Computed values

- disordered RuO2 layer on Ru(0001), with 3.8 OH per nm² (a model of ruthenium's native oxide), reaction O-H* + Ru(tmm)(CO)3 → O-Ru(CO)3(tmm·H)* (Ru(tmm)(CO)3 = tricarbonyl(trimethylenemethane)ruthenium) at a full inhibitor layer of (dimethylamino)trimethylsilane (bound by SiMe3(NMe2) + H* → SiC3H9* + C2H7N; 2.5 per nm²), 1.57 nm² cell, gas at 10 Pa: transition-state theory on rev-vdW-DF2//r²SCAN+rVV10 (remark: not checked against measurements; a surface atom is drawn up, over an unknown barrier; from a constrained structure, not a true saddle; its electronic state is in doubt; one patch of a glass that a learned potential made; the true top may be higher; with estimated vibrations) log10 of the first-order rate constant for reaction of the adsorbed species, in s⁻¹, at 250 °C -9.5
- gaseous Cu(NH2), name: amidocopper: ωB97X-D3(BJ) distance between Cu and N 1.831 Å
- insertion CoCl2(g) + SiH2(g) → Co(SiH2Cl)Cl(g): ωB97X-D3(BJ) (remark: the bond is only partly broken in the product) Hirshfeld atomic charge q(Co) in the product 0.33 e, Hirshfeld atomic charge q(Si) in the product 0.19 e
- single K atom on freestanding pristine monolayer GaSe, at the transition state for passing through: r²SCAN+rVV10 (remark: the spin state depends on the k-mesh) Hirshfeld atomic spin moment, K 0.00 Bohr magnetons, total magnetisation 1 Bohr magnetons
- ZnO, pair made of Mg at the Zn position and a vacancy on the Zn sublattice, charge 0, spin 1, about C1 symmetry, nucleus: Mg with 4 O at 1.89 to 1.98 Å, part of the defect, 3.33 Å from the atom with the most spin: DD-PBE0 on HSE06 geometries ²⁵Mg nuclear quadrupole coupling constant -6.20 MHz, net spin within the atom's Voronoi cell -0.001 electrons
- Mg solute at the Σ7(21-30)[0001] STGB in hcp Ru, most stable site, one solute atom per 0.61 nm²: r²SCAN r_min(Mg–Ru) measured from the solute 2.71 Å, QTAIM charge of the Mg solute 1.61 e, Voronoi atomic volume of segregated Mg 17.4 Å3
- SiClI3_ads → SiClI2_ads + I_ads on silicon-terminated TiSi2(111) with the C54 structure: harmonic transition-state theory on RPBE//rev-vdW-DF2 log10(k_rev/s⁻¹) at 300 °C, per site at unit coverages 1.0, log10 of the reaction probability per incident gas molecule at 300 °C -11.0
- isolated neutral Be–Kr atom pair, lowest electronic state found, spin-unrestricted: scalar-relativistic r²SCAN total spin squared ⟨S²⟩ at an interatomic distance of 2.4 Å 0.00, total spin squared ⟨S²⟩ at an interatomic distance of 2.6 Å 0.00, total spin squared ⟨S²⟩ at an interatomic distance of 2.8 Å 0.00, total spin squared ⟨S²⟩ at an interatomic distance of 3 Å 0.00, total spin squared ⟨S²⟩ at an interatomic distance of 3.25 Å 0.00, total spin squared ⟨S²⟩ at an interatomic distance of 3.5 Å 0.00
- amorphous InGaZnO4 quenched at 270 K/ps, metal atom (of those within 4 Å) whose 1s level changes most at interstitial H (charge +1): LAK ΔSCF on r²SCAN geometries (remark: not checked against measurements; a learned potential made the glass; without the cell's charged background, about 0.2 eV higher per unit of positive charge; some sites include a lasting rearrangement of the glass) Zn 2p BE shift vs. the defect-free film's Zn mean (highest of 12 sites occupied by Zn) 1.10 eV, mean Zn 2p core-level binding-energy shift over the 4 sites bonded to 3 O (relative to the Zn mean in the defect-free film) 0.63 eV, mean Zn 2p core-level binding-energy shift over the 7 sites bonded to 4 O (relative to the Zn mean in the defect-free film) 0.26 eV
- ferroelectric orthorhombic HfO2, Au at the Hf position: HSE 0–0 transition energy for hole capture starting from charge state -2 3.06 eV, Franck-Condon shift d_FC for capture of a hole by a center of charge -2 1.23 eV, average phonon energy for hole capture in charge state -2 62 meV, lower limit on the Huang–Rhys factor for hole capture by a center of charge -2 19.9, classical NMP hole-capture barrier (initial charge state -2) 0.68 eV, free-to-bound emission peak (radiative hole capture, initial q = -2) 1.82 eV
- amorphous In-Ga-Zn oxide (In:Ga:Zn = 2:1:1), O atom (bonded to 2 In and 1 Zn; 2.34 Å from the defect) at interstitial H (charge +1; as a hydroxyl; nearest metals Zn at 2.4 Å, Ga at 2.5 Å, In at 2.7 Å, Zn at 2.8 Å and Ga at 3.1 Å): r²SCAN (remark: such values missed their lab check; a learned potential made the glass) oxygen-17 quadrupolar coupling C_Q 2.72 MHz, quadrupolar asymmetry 0.22
- interstitial Hf in amorphous TiN, relaxed from the largest voids, mean over sites: RPBE on r²SCAN geometries (remark: the same calculation in r2SCAN missed its lab check; a learned potential made the glass; the glass settled further at some sites; single hops understate the barrier to diffusion) lowest single-hop migration barrier 1.69 eV, E_sol(TS) of the lowest-barrier hop, ref. bulk Hf 1.14 eV